[PET-MAD-S 1.6 (machine-learned potential)] MgSiSr in No. 62, ε_[100] = +2%, uniaxial: volume = 26 Å³ per atom
[r2SCAN] ordered Hf0.5Ti0.5MoN in No. 6, shear strain of +2.25% between the [001] and [010] directions: mean distance to the nearest neighbour = 2.103 Å, shortest distance from N to its first shell of neighbours = 2.083 Å, longest distance from N to its first shell of neighbours = 2.213 Å
[SCAN] NScZr in No. 187: calculated band gap = 0.0 eV
[r2SCAN] As2HfMn2 in No. 139, lattice parameters set to HfMn2P2 values: elastic constant C33 = 476.4 GPa, elastic constant C44 = 97.70 GPa, Poisson's ratio (Hill average) = 0.373, longitudinal speed of sound in a polycrystal = 6.234 km/s, transverse speed of sound in a polycrystal = 2.803 km/s, elastic Debye temperature = 401.4 K
[PBEsol] TiSn3Se8, sheet (remark: doubtful): work function = 5.7 eV
[r2SCAN] CaCu4P2 in No. 65: density of states within about 0.2 eV of the Fermi level = 0.264 states/eV per atom
[PET-MAD-S 1.6 (machine-learned potential)] Ca4SnTe5 in I4/mmm, at 3 GPa: volume = 30 Å³ per atom
[MACE-MPA-0 (machine-learned potential)] B2GeHgO6 in No. 148: formation energy = -1.9 eV per atom
[LDA] InSbSn in No. 186: density of states within about 0.2 eV of the Fermi level = 0.404 states/eV per atom
[optB88-vdW] CdSe2Te in No. 12: bulk modulus = 46 GPa
[PBEsol] CdH12TeO9 in R3: volume = 9 Å³ per atom
[PBEsol] ordered LaAgAl0.5In0.5Ga2 in No. 25 (remark: without LO-TO splitting): highest zone-center phonon = 277 cm⁻¹